WC run on Ge2Pt (space group Pnnm, No. 58), Mn atom occupying a Pt lattice site, 1 out of 8 finished: density of states within about 0.4 eV of the Fermi level = 0.393 states/eV per atom, spin polarisation near the Fermi level = -1.82 %, net spin moment of the cell = 2.442 μB, largest spin moment on one atom = 2.491 μB
r2SCAN meta-GGA run on AsSc3Te2 (space group C2/c, No. 15), neutral Te-on-Sc antisite (site 2 of 2), 36 atoms per supercell finished: density of states within about 0.4 eV of the Fermi level = 0.473 states/eV per atom
r2SCAN meta-GGA run on CdZn4Se2Te3 (space group Cm) finished: hole mass (harmonic mean over directions) = 0.249 m_e
HSE06 hybrid DFT run on H4PdRb2 (space group P4_2/mnm, No. 136), (100) surface plane, t_film = 14.5 Å finished: computed smallest direct gap = 4.078 eV